SrGa2P2 (No. 194) | r2SCAN | net magnetic moment: 0.00 μB per atom
ThTe2Br2 (No. 12) | r²SCAN+rVV10 | holes' distance to the next band at their edge: 0.78 eV | electrons' least distance to the next band, among the states near their edge: 1.03 eV | holes' least distance to the next band, among the states near their edge: 0.66 eV | mean mass of the heavier carrier: 0.68 mₑ | contrast between the electrons' and the holes' directions: 10.6
LiZn4AsSe3 (No. 186) | HSE06+D3 | net magnetic moment: 0.00 μB per atom
ScSCl (No. 59) | rev-vdW-DF2 | volume: 22.9 Å³ per atom
CuGaTe2 (P-4m2) | HSE06 | theoretical band gap: 0.66 eV [measured: CuGaTe2 (chalcopyrite, I-42d): band gap 1.2 eV (300 K)]
SnBrF (No. 62) | r²SCAN+rVV10 | volume: 27.0 Å³ per atom
NaAuS2 (No. 12) | r2SCAN | net magnetic moment: 0.00 μB per atom
Sn3SeS2 (No. 14) | r2SCAN (remark: without LO-TO splitting) | highest zone-center phonon frequency: 278 cm⁻¹
TaO2(ClO2) (P21) | r2SCAN | electronic permittivity: 4.78
Ca3Cu2N3 (No. 139) | PBE | density: 3.84 g/cm³ | energy above competing phases: 11 meV/atom | cohesive energy: 4.12 eV/atom | states at Fermi level: 0.56 per eV per atom
BaTiTeO6 (No. 149) | HSE06 | net magnetic moment: 0.00 μB per atom
CsCu2S2 (No. 58) | rev-vdW-DF2 | density: 4.78 g/cm³ | states at Fermi level: 0.528 per eV per atom